DFT results

crystal & space group & case & method & remark & result \\
\hline
otherwise clean Ge(001)-2×1, strained by −1.5% in its plane & - & reaction SiH2Cl* → SiHCl* + H* (decomposition of an adsorbed fragment; the group's H moves to a surface Ge atom that is three or more bonds from its site, and its Si atom bonds to a surface Ge atom that is two bonds from its site) at the two atoms of one dimer (Ge-SiH2Cl and Ge-Cl), 2.48 nm² cell & RPBE//r2SCAN+rVV10 & not checked against measurements; a state with two lone dangling bonds may have a lower, spin-polarized form; other bonds change too; the reference surface relaxed to a lower form; the surface rearranged as it relaxed & reaction energy 0.64 eV \\
Ge on Ga's site with added H near the interface of Si3N4 on the polar faces of GaN & - & 3.2 Å into the GaN from interface 1, the Ga face, (0001), of GaN against Si3N4 & TASK & one site in one model; the passivant doesn't stay bonded at the defect; the same calculation in HSE06 missed its lab check & transition level above valence band of GaN (+2/0) 2.08 eV \\
reaction MoCp2Cl2* + B* → MoCp2Cl* + BCl* on Mo(110) & - & - & harmonic transition-state theory on optB88-vdW//rev-vdW-DF2 & the same calculation in rev-vdW-DF2 missed its lab check on barriers; an adsorbate's ring lies on the surface, and has nearly left its metal; the barrier may be far too high, as the path may not begin at the reactant's lowest pose & log10 of the backward rate constant in s⁻¹ (300 °C, per site at unit coverages) -21.7 \\
amorphous In-Ga oxide (In:Ga = 2:1) & - & O atom (of a hydroxyl; neighbours Ga at 2.04 Å (which has 6 O), In at 2.32 Å (5 O), In at 2.39 Å (6 O); H at 0.971 Å; 0.97 Å from the defect) at interstitial H (charge +1; as a hydroxyl; nearest metals Ga at 2.4 Å, In at 2.6 Å, Ga at 2.9 Å, In at 2.9 Å and In at 3.1 Å) & r2SCAN & not checked against measurements; a learned potential made the glass; without the cell's charged background, about 0.2 eV higher per unit of positive charge; with the core hole its sign may differ & initial-state O 1s binding-energy shift (relative to its element's mean in the defect-free film) 1.06 eV; initial-state O 1s binding-energy shift (relative to the same atom without the defect) 1.62 eV \\
sapphire (aluminum(III) oxide) & - & oxygen vacancy neighboring aluminum-site yttrium, net spin 0 μB at charge +2 and 1 μB at charge +1, in a metastable form at charge +2 & HSE06 & such values missed their lab check & relaxation energy (charge +2, from the geometry of charge +1) 1.38 eV; Huang Rhys factor (charge +2, from the geometry of charge +1) 21; effective phonon energy (charge +2, along the +2/+1 configuration coordinate) 55 meV; relaxation energy (charge +1, from the geometry of charge +2) 1.38 eV; Huang Rhys factor (charge +1, from the geometry of charge +2) 21; effective phonon energy (charge +1, along the +2/+1 configuration coordinate) 56 meV \\
the aqueous cleavage of the Si-O bond of Si(GeH3)3-OH (a cluster model of SiGe) by OH⁻ & - & 3 further explicit waters, etchant at 1 mol/L, associative path & r2SCAN-D4/SMD//B3LYP-D4 & this method missed its lab check & Gibbs energy of the reactant complex relative to the separated reactants (25 °C) -21.3 kJ/mol; Gibbs energy of the first transition state relative to the separated reactants (Si-O forms and H transfer, 25 °C) 32.6 kJ/mol; Gibbs energy of the intermediate relative to the separated reactants (adduct, 25 °C) 5.9 kJ/mol; Gibbs energy of the second transition state relative to the separated reactants (Si-O breaks and H transfer, 25 °C) 36.3 kJ/mol; Gibbs energy of the product complex relative to the separated reactants (25 °C) -20.9 kJ/mol \\
GaN & P63mc & Ge on Ga's site at the threading edge (a-type) dislocation, Burgers vector 1/3⟨11-20⟩, line along [0001], glide plane (1-100), core structure: 8 ring, one defect per 10.4 Å of line & HSE06 on r2SCAN geometries & not checked against measurements & most stable charge state (at the core, Fermi level at mid-gap) 1 e; most stable charge state (in the bulk, Fermi level at mid-gap) 1 e; transition level above the bulk valence band (+1/-1, at the core) 2.04 eV \\
a-In-Zn-O (cation ratio In:Zn = 5:1) & - & O atom (bonded to 3 In; 3.61 Å from the defect) at interstitial H (charge -1; as H on metal; nearest metals In at 1.7 Å, In at 2.5 Å, In at 3.1 Å, In at 3.3 Å and In at 3.4 Å) & r2SCAN & not checked against measurements; a learned potential made the glass; usually not the lowest form at this charge; includes a lasting rearrangement of the glass; without the cell's charged background, about 0.2 eV higher per unit of positive charge; with the core hole its sign may differ & initial-state O 1s binding-energy shift (relative to its element's mean in the defect-free film) -0.11 eV; initial-state O 1s binding-energy shift (relative to the same atom without the defect) 0.17 eV \\
V_In near the Al$_{2}$O$_{3}$/In-terminated InP(001) interface & - & 0.2 Å into the InP from interface 1, the upper cation-terminated (001) face of InP against Al2O3, at a site bonded to 3 O + 2 P, Fermi level at the VBM of InP, against tetragonal In & r2SCAN & one site in one model; a charge may be bound only by the small cell; not checked against measurements & formation energy (charge -2) 5.04 eV \\
reaction HF* → F* + H* on Al/Cu-terminated θ-CuAl2(101) & - & - & RPBE//rev-vdW-DF2 & - & activation barrier from the adsorbed reactant 0.14 eV; energy of the transition state relative to the gas-phase reactant 0.08 eV \\
wurtzite aluminium nitride & - & aluminum-site gold, charge +2, spin 1, about C3v symmetry, nucleus: Al with 4 N at 1.87 to 1.96 Å, 3.11 Å from the atom with the most spin, mean of 3 alike & r2SCAN on HSE06 geometries & the isotropic part lacks core polarization & isotropic ²⁷Al hyperfine coupling a 1.88 MHz; axial ²⁷Al hyperfine coupling b (A∥ = a + 2b) 0.41 MHz \\
dissociation of adsorbed CH$_{4}$ into CH$_{3}$* and H* on Al-terminated NiAl(100) & - & - & RPBE//rev-vdW-DF2 & not checked against measurements & reaction energy (each species adsorbed separately) -0.40 eV \\
dissociation step *(CH3)2NNH2 → *N(CH3)2 + *NH2 on F/Ru(0001) with 11.8 F atoms per nm² already on the surface & - & surface cell area 1.02 nm² & harmonic transition-state theory on r2SCAN+rVV10//rev-vdW-DF2 & the same calculation in rev-vdW-DF2 missed its lab check on clean surfaces' barriers; the barrier may be too high, as the path starts above the reactants' lowest state; may be too fast, as any rise to the separated fragments isn't counted & log10 of the forward rate constant in s⁻¹ (200 °C) -3.0; log10 of the forward rate constant in s⁻¹ (300 °C) -0.4; log10 of the forward rate constant in s⁻¹ (400 °C) 1.5 \\
Ga$_{2}$O$_{3}$ in the amorphous state & - & Ga atom (bonded to 4 O; 3.31 Å from the defect) at an O vacancy with one H 3.0 Å away (charge -1; as H on metal; the missing O was bonded to 3 Ga; the metals nearest to the vacant site are Ga at 1.0 Å, Ga at 1.8 Å, Ga at 2.5 Å, Ga at 3.0 Å and Ga at 3.2 Å) & r2SCAN & not checked against measurements; a learned potential made the glass; metals trap two of the electrons; includes a lasting rearrangement of the glass; without the cell's charged background, about 0.2 eV higher per unit of positive charge; with the core hole its sign may differ & initial-state Ga 1s binding-energy shift (relative to its element's mean in the defect-free film) -0.13 eV; initial-state Ga 1s binding-energy shift (relative to the same atom without the defect) -0.11 eV \\
bare Ni(111) & - & ordered monolayer of the thiol C11H22S (R-SH → RS* + ½ H2, R = undec-10-enyl) & r2SCAN+rVV10 on rev-vdW-DF2 geometries & not checked against measurements; a small difference, which magnifies errors & reaction energy per added molecule (on going from 3.85 to 4.81 per nm², negative if favourable) -2.5 eV; reaction energy per added molecule (on going from 4.81 to 5.50 per nm², negative if favourable) -3.0 eV \\
amorphous In-Ga-Zn-O (In:Ga:Zn = 2:1:1) & - & Zn atom (bonded to 4 O at 1.95 to 2.05 Å), defect-free, quenched sample 8 & HSE06 on r2SCAN geometries & such values missed their lab check; a learned potential made the glass & quadrupole coupling C_Q of ⁶⁷Zn 22.2 MHz \\